Calculated properties

PET-OMat-S (machine-learned potential) gives tetragonal Li2InAlSe4 (lithium indium aluminum selenide) (space group I-4, tetragonal) an E_f of -0.99 eV per atom.
DFT-PBEsol gives tetragonal NiCu2Al intermetallic (space group I4/mmm, tetragonal) an E_f of -0.28 eV per atom.
PET-OMat-S (machine-learned potential) predicts that Na2AsPS4 (space group P1) has an E_f of -0.62 eV per atom.
r2SCAN+D4 predicts that tetragonal CuInSe2 (copper indium selenide) (space group I-42m, tetragonal) has an E_f of -0.45 eV per atom. In the lab, CuInSe2 (I-42d) shows a formation enthalpy of -200 kJ/mol.
DFT (r2SCAN) predicts that rhombohedral ScGaN2 (scandium gallium nitride) (space group R3m, rhombohedral) has an E_f of -1.19 eV per atom.
r2SCAN+D3(BJ) gives orthorhombic Sr2Au intermetallic (space group Pnnm, orthorhombic) (remark: doubtful: it includes the strain energy of another functional's geometry) an E_f of -0.56 eV per atom.
r2SCAN+D3(BJ) gives monoclinic Be2Cl3I (space group Cm, monoclinic) an E_f of -1.45 eV per atom.
hybrid DFT (HSE06) gives monoclinic Cu3AlNi2O6 (copper aluminum nickel oxide) (space group C2/m, monoclinic) an E_f of -1.33 eV per atom.
r2SCAN+D3(BJ) gives HfSnPtSe6 (space group Cm) an E_f of -0.78 eV per atom.
MACE-MPA-0 (machine-learned potential) gives rhombohedral Sr2CdCu intermetallic (space group R3m, rhombohedral) an E_f of -0.14 eV per atom.
r2SCAN+SOC predicts that trigonal AuSnAs (gold tin arsenide) (space group P3m1, trigonal) (remark: doubtful: it includes the strain energy of another functional's geometry) has an E_f of -0.03 eV per atom.
DFT-PBEsol predicts that monoclinic NbZn intermetallic (space group P21/m, monoclinic) has an E_f of -0.04 eV per atom.
r2SCAN+SOC gives WZrSi2 (space group P21/m) an E_f of -0.40 eV per atom.
optB88-vdW predicts that monoclinic AlGaSTe2 (space group Cc, monoclinic) (remark: doubtful: it includes the strain energy of another functional's geometry) has an E_f of -0.59 eV per atom.
RPA@r2SCAN gives tetragonal YZrP2 (yttrium zirconium phosphide) (space group P4/mmm, tetragonal) an E_f of -1.60 eV per atom.
BLYP predicts that orthorhombic Ti3TaNb2Mo3Al3 (space group Cmm2, orthorhombic) has an E_f of -0.29 eV per atom.
MS1 gives trigonal Pt2Zn2Ga intermetallic (space group P-3m1, trigonal) an E_f of -0.50 eV per atom.
DFT (r2SCAN) gives tetragonal SrCoSi (strontium cobalt silicide) (space group P4/nmm, tetragonal) an E_f of -0.43 eV per atom.
rSCAN gives monoclinic Rb2CuAgZn2Se4 (space group C2/m, monoclinic) (remark: doubtful: it includes the strain energy of another functional's geometry) an E_f of -0.81 eV per atom.
DFT (LDA) predicts that elpasolite Cs2NaInF6 (remark: doubtful: it includes the strain energy of another functional's geometry) has an E_f of -2.97 eV per atom.
SCAN gives orthorhombic Be2Cd3STe4 (space group Imm2, orthorhombic) (remark: doubtful: it includes the strain energy of another functional's geometry) an E_f of -0.52 eV per atom.
DFT-PBEsol predicts that tetragonal CdMg2Cu2 intermetallic (space group I4/mmm, tetragonal) has an E_f of 0.20 eV per atom.
hybrid DFT (HSE06) predicts that orthorhombic HfTa2AlC4 (hafnium tantalum aluminum carbide) (space group Pmmm, orthorhombic) (remark: doubtful: it includes the strain energy of another functional's geometry) has an E_f of -0.57 eV per atom.
DFT-PBEsol predicts that rhombohedral In3NO3 (space group R-3m, rhombohedral) has an E_f of -1.14 eV per atom.
DFT (r2SCAN) predicts that cubic TiV3Ru4 intermetallic (space group Im-3m, cubic) has an E_f of -0.44 eV per atom.
rSCAN gives tetragonal CuInSb (copper indium antimonide) (space group P4/nmm, tetragonal) an E_f of 0.06 eV per atom.
hybrid DFT (HSE06) predicts that tetragonal Ca2La4Pd5Pt intermetallic (space group I4/mmm, tetragonal) has an E_f of -0.90 eV per atom.
DFT-PBEsol gives orthorhombic Na2GeBr4 (space group Cmmm, orthorhombic) an E_f of -1.26 eV per atom.
rMS-RPBEl gives orthorhombic HgAs2 (mercury arsenide) (space group Fmmm, orthorhombic) an E_f of 0.25 eV per atom.
DFT-PBEsol predicts that tetragonal BaPdSi3 (barium palladium silicide) (space group I4mm, tetragonal) has an E_f of -0.59 eV per atom.
DFT (LDA) predicts that WTiC2 (space group Amm2) (remark: doubtful: it includes the strain energy of another functional's geometry) has an E_f of -0.24 eV per atom.
LAK gives cubic CoIn4 intermetallic (space group Pm-3m, cubic) (remark: doubtful: it includes the strain energy of another functional's geometry) an E_f of 0.15 eV per atom.